compound & case & method & remark & energy of the proposed path's top above the separately adsorbed products [eV] \\
\hline
O$_{3}$(a) → O$_{2}$(a) + O(a) on the Ru(10$\bar{1}$5) surface with a preadsorbed oxygen density of 8.9 atoms/nm² & periodic surface cell of 1.35 square nanometres & rev-vdW-DF2 & this method missed its lab check on clean surfaces' barriers; the layer rearranges into a higher form than its reference, and a lower one may exist; the search may have missed a lower arrangement of the layer; the barrier may be far too high, as the top wasn't joined to the reactant; no saddle, as the path falls straight to the products & 2.72 \\